Calculated properties

When KRbH2I4 in I422 is calculated with hybrid DFT (HSE06) (remark: doubtful: it includes the strain energy of another functional's geometry), the enthalpy of mixing ΔH_mix from the I4/mcm end members RbHI₂ and KHI₂ is 2.035 meV/atom.